Simulation summary

formula, symmetry, case, method, remark, result
an O vacancy in amorphous In-Ga-Zn oxide (In:Ga:Zn = 1:3:6), -, 154-atom sample no. 3, DD-PBE0, a learned potential made the glass; not checked against measurements, "(+2/0) charge transition level below the conduction band minimum, between the most stable site of each charge state 0.55 eV"
near-interface interstitial H atom in the pseudomorphic Al₀.₂₅Ga₀.₇₅N-on-GaN(0001) stack, -, "2.5 Å into the Al0.25Ga0.75N from interface 1, the Ga face, (0001), of GaN against Al0.25Ga0.75N, bonded to 1 Ga + 1 N at charge +1, bonded to 1 Al + 2 Ga at charge -1", HISS, one site in one model; its depth differs with its charge; the same calculation in HSE06 missed its lab check, thermodynamic charge-state transition energy (+1/-1) from the valence band top of GaN 3.27 eV
perfect crystal of C11b WSi2, -, "pulled normal to (101) at 0 K with the lateral lattice held and no shear, in its smallest cell, which allows no slip, tension positive", GGA-PBEsol, -, normal stress at 30% strain 38.8 GPa
O substituting for one Si atom at a depth of 3.0 Å in Co/Si-terminated CoSi(100), -, O relaxes off the site, BEEF-vdW on rescaled rev-vdW-DF2 geometries, the same calculation in rev-vdW-DF2 missed its lab check on pure metals, segregation energy E_seg with respect to the same type of site at a depth of 4.4 Å (negative if this site is favoured) -0.46 eV
oxygen vacancy (V_O) in amorphous indium gallium zinc oxide with In:Ga:Zn = 3:2:1, -, 174-atom sample no. 5, HSE06 hybrid DFT, a learned potential made the glass; not checked against measurements, "Em (long-range, from the deepest site), q = +2 1.28 eV"
3C-silicon carbide, F4̄3m, "Zr dopant on a Si site (Zr_{Si}), neutral, 1e20 defects/cm³", HSE06 (partly with r2SCAN force constants) + T-matrix and Boltzmann transport, "the same calculation in r2SCAN missed its lab check; may not be converged in the phonon mesh; from a small supercell, whose images affect the defect strongly", reduction in lattice thermal conductivity at room temperature 61 %; Δ(1/κ) at room temperature 2.8 m K/kW
alpha-Al2O3, R-3c, "vacancy of Al, charge +3, spin 2, about C1 symmetry, nucleus: O with 4 Al at 1.88 to 2.03 Å, 2.47 Å from the atom with the most spin", HSE06 hybrid DFT, "a lower, rearranged state exists; the state is in doubt; the ground state is unsure", p-orbital spin population in the atom's PAW sphere 0.145 electrons
polar orthorhombic (Pca21) ZrO2 with Sc on 6.25% of the cation sites and compensating vacancies on 1.56% of the O sites, -, "(001) film at -1% biaxial strain, one quasi-random Zr30Sc2O63 cell, single domain, axis 1 the long one and 3 along the polarization as counted from fluorite", r2SCAN+rVV10, not checked against measurements, elastic constant C11 399 GPa; elastic constant C22 386 GPa; elastic constant C33 395 GPa; elastic constant C23 137 GPa; elastic constant C13 125 GPa; elastic constant C12 172 GPa
"loss of one H atom from adsorbed HCHO to the Ir(111) surface, leaving HCO* and H*", -, -, optB88-vdW//rev-vdW-DF2, not checked against measurements, reaction energy with each species adsorbed separately -0.61 eV
gaseous Si2H6⁻, -, "doublet, anion of: disilane", ωB97X-D3(BJ), the ion is at best metastable, Hirshfeld charge on the central silicon -0.09 e; minimum Hirshfeld atomic charge among terminal H atoms on the central Si -0.16 e; max. Hirshfeld charge per terminal H on central Si -0.13 e; Hirshfeld (stockholder) charge q on the silyl ligand -0.50 e; Hirshfeld spin population on the central Si atom 0.38; lowest Hirshfeld atomic spin population of any monatomic H ligand on the central Si 0.01
gas-phase reaction Al(Me-amd)(CH3)2 → Al(CH3NC(CH3)NCH2)(CH3)2 + H, -, "Me-amd: N,N'-dimethylacetamidinate", RPBE//PBE0-D3(BJ), not checked against measurements, 298 K enthalpy of reaction 329.7 kJ/mol
initially bare a-InGaZnO₄ after replacement of 7.7 O/nm² with Cl (2 Cl per O replaced), -, "removal of one surface atom as InCl3(g), 1.16 nm² cell", rev-vdW-DF2//r2SCAN+rVV10, "not checked against measurements; a rebuilt layer, which a real surface needn't reach; an upper bound; one patch of a glass that a learned potential made", "removal energy of the most easily removed site found, with surface species providing any ligands 1.15 eV"